Simulation summary

vdW-DF-cx predicts that orthorhombic N6 Nb1 Ti1 W4 in Pmm2, orthorhombic has a near-Fermi-level density of states (DOS, window half-width ≈ 0.4 eV) of 0.406 states/eV per atom.

r²SCAN+D3(BJ) predicts that an isolated sheet of monoclinic As2 Se3 in C2/m, monoclinic (1L nanosheet) has an ionisation energy of 5.21 eV.